1. rhombohedral Al8 As3 P1 Sb4 (R3m): PET-MAD-S 1.6 (machine-learned potential) shear modulus (Hill average) 34.23 GPa, Young's modulus (Hill average) 86.12 GPa, elastic constant C11 108.2 GPa, elastic constant C12 36.73 GPa, elastic constant C13 29.83 GPa, elastic constant C33 124.6 GPa
2. AuInS2 (I-42d): PET-OMAD-S (machine-learned potential) volume 24 Å³/atom
3. cubic I1 O1 Tl3 (Pm-3m): GGA-PBEsol volume 28 Å³/atom
4. tetragonal lithium thioantimonate (I-42m): HSE volume 22 Å³/atom
5. tetragonal Ca2 Ga1 Ir1 N1 (P4/mmm): HSE density of states within about 0.4 eV of the Fermi level 0.379 states/eV per atom, highest zone-centre vibration of the computed cell 851.9 cm⁻¹
6. orthorhombic Si1 Ta1 (Cmcm): r2SCAN+rVV10+SOC volume 15 Å³/atom
7. alpha-germanium telluride, +1% biaxial strain in the (0001) plane, other dimensions held: PET-MAD-S 1.6 (machine-learned potential) energy relative to the unstrained cell 1.744 meV/atom, mean in-plane stress, positive in tension 0.960 GPa
8. orthorhombic Ca1 Mg3 O4 (Pmmm): PET-OMat-S+D3(BJ) (machine-learned potential) mean lattice thermal conductivity at 300 K 12.86 W/(m K), mean lattice thermal conductivity at 300 K with a single isotope of each element 13.05 W/(m K)
9. tetragonal C1 Co1 Mg1 Ni2 (P4/mmm): PET-OMat-S (machine-learned potential) lowest optical phonon at the zone centre (negative if imaginary) 143.9 cm⁻¹
10. Sr2PdPtPb6 (Amm2), on the lattice of Sr2PdPtSn6: r2SCAN+SOC calculated band gap 0.0 eV
11. In2SnTe5 (P1): mBJ hole mass (harmonic mean over directions) 0.552 m_e
12. rhombohedral Mg1 Se2 (R-3m), +3.6% biaxial strain in the (0001) plane: AM05 lowest optical phonon at the zone centre (negative if imaginary) 76.26 cm⁻¹
13. Ti2C (P-31m): rSCAN formation energy -0.7 eV/atom
14. tetragonal O4 Sr2 Ta1 (I4/mmm), at 2 GPa: GGA-PBEsol (remark: without LO-TO splitting) highest zone-center phonon 670 cm-1
15. cubic Ag1 Cu1 Hf1 In1 (F-43m): r²SCAN electrons' mean free path at 300 K 8.377 nm
16. tetragonal Ag2 K1 O4 P1 (I-42m): CAM-B3LYP+SOC calculated band gap 5.8 eV
17. Zr3NbPd4Ga4 (Cm): SG4 calculated band gap 0.0 eV
18. tetragonal gallium phosphide (I4/m), at 1 GPa: SOGGA density of states within about 0.2 eV of the Fermi level 0.326 states/eV per atom
19. RhCo7 (Fm-3m): HSE volume 12 Å³/atom
20. cubic Au1 Ca1 Sb1 Sr1 (F-43m), on the lattice of SrCaAuBi: HSE calculated band gap 0.7 eV
21. tetragonal As1 Ni5 Zr1 (P4/mmm): PET-OMat-S (machine-learned potential) elastic constant C44 65.56 GPa, Poisson's ratio (Hill average) 0.345, longitudinal speed of sound in a polycrystal 5.373 km/s, transverse speed of sound in a polycrystal 2.615 km/s, elastic Debye temperature 369.0 K
22. SrMgPd6 (P4/mmm): GGA-PBEsol resistivity at 300 K 18 μΩ cm
23. rhombohedral F6 Rh1 Sb1 (R-3): GGA-PBEsol density 4.750 g/cm³, mean distance to the nearest neighbour 2.006 Å, lattice constant a 5.320 Å, lattice constant c 14.49 Å, mean distance from the Sb site to its 6 nearest neighbours 2.174 Å
24. hexagonal Be1 Se1 Sn1 Te1 (P63mc): r2SCAN+rVV10 volume 27 Å³/atom